Calculated properties

[DFT (PBEsol)] Co4Ni4CuRu5 [Pm]: average nearest-neighbor distance around Cu (CN = 12) = 2.583 Å, average nearest-neighbor distance around Ru (CN = 12) = 2.570 Å